Simulation summary

ZnPb3Se4 (Pm-3m) / DFT (PBEsol) (remark: doubtful) / density of states within about 0.4 eV of the Fermi level 0.215 states/eV per atom
InSiTe3 (P-31m, no. 162), Mo_In, substituted fraction x = 1/6 / PBEsol+SOC / net spin moment of the cell 2.975 μB / largest spin moment on one atom 2.110 μB / largest orbital moment on one atom, in size 0.002 μB
Nb7Ir6 (R-3m), (10-11) surface, 13.4 Å film / r2SCAN+rVV10 / surface energy 3.2 J/m²
Pd5Sn (C2/m) / r2SCAN meta-GGA / lattice constant a 8.678 Å / lattice constant b 4.037 Å / lattice constant c 5.581 Å
NiPtMo6 (P4/mmm, no. 123), neutral Mo_Pt, 32 atoms per supercell / r2SCAN meta-GGA / mean outward shift of the defect site's first shell of neighbours 0.018 Å / largest shift of a host atom 0.044 Å
ordered Mg0.25Cd0.75S0.25Se0.75 (Cm, no. 8), Ga_Mg, substituted fraction x = 1/4 / HSE06 hybrid DFT / calculated widest gap near the Fermi level 1.506 eV / calculated gap between filled and empty levels 0.000 eV
PtCo2Ti (P42/mmc, no. 131), neutral H_i, 32 atoms per supercell / DFT (PBEsol) (remark: doubtful) / net spin moment of the cell 0.000 μB / largest spin moment on one atom 0.000 μB
Ni13CoGe2 (P-6m2, no. 187) / PBEsol+DMFT / largest lasting moment of a d shell in the paramagnet 1.222 μB / largest instantaneous moment of a d shell 1.735 μB